Simulation summary

FeCu$_2$Al$_4$(101) surface (I4/mmm, #139), 7.6 Å thick film; r²SCAN; vacuum work function: 4.6 eV
Nb$_6$Mo$_5$Rh(001) surface (Immm, #71), 6.8 Å thick film; r²SCAN; vacuum work function: 4.7 eV
PtPd$_5$Ag$_4$(110) surface (P4/mmm, #123), 5.9 Å thick film; HSE12s; vacuum work function: 4.8 eV
TiCu$_2$(010) surface (Cmcm, #63), 6.8 Å thick film; HSEsol; vacuum work function: 4.5 eV
Au4In (I4/m), (100) surface, 6.6 Å film; HSE; vacuum work function: 4.6 eV
Pt$_2$Cu(001) surface (I4/mmm, #139), 16.7 Å thick film; SCAN+rVV10; vacuum work function: 5.9 eV
Sr$_6$Sb$_3$O$_2$, (101) slab, ≈15-Å-thick layer with the outermost O substituted by C, indices in the ordered crystal's lattice basis; HSEsol; vacuum work function: 3.6 eV
Zr$_4$Ru(100) surface (I4/m, #87), 11.7 Å thick film; r2SCAN+SOC; vacuum work function: 3.6 eV